{"formula": "rhombohedral LaHBrF", "sg": "R3̄m, no. 166", "xc": "r2SCAN+rVV10", "average volume of lanthanum atoms by Bader partitioning [Å3]": 18.8, "average volume of hydrogen atoms by Bader partitioning [Å3]": 8.9, "average volume of bromine atoms by Bader partitioning [Å3]": 36.1, "average volume of fluorine atoms by Bader partitioning [Å3]": 12.3}
{"formula": "monoclinic C₁₄H₁₄AgN₅O₃", "sg": "P2/c, no. 13", "xc": "r2SCAN+rVV10", "average volume of silver atoms by Bader partitioning [Å3]": 23.0, "average volume of carbon atoms by Bader partitioning [Å3]": 10.0, "average volume of oxygen atoms by Bader partitioning [Å3]": 15.9, "average volume of nitrogen atoms by Bader partitioning [Å3]": 11.9, "average volume of hydrogen atoms by Bader partitioning [Å3]": 6.2}